First-principles data

fluorinated (-111) face of monoclinic-phase HfO2 carrying 18.3 fluorine atoms per square nanometer, surface Hf atom (bonded to 4 F and 4 O; 2.2 Å below the adsorbate-free surface's top heavy atom) beside intact adsorbed EtSH, adsorption density 0.76 nm⁻² / r2SCAN ΔSCF on r2SCAN+rVV10 geometries (remark: its lab check passed, but had no case like this; the surface is metastable, as it has a lower form; its calibration, in a metal, may not carry over; a bond of the surface opens; less sure for a transition metal in a compound) / core-level Hf 4f7/2 binding energy (from the vacuum level of the adsorbate-free surface, calibrated to one measured line): 24.77 eV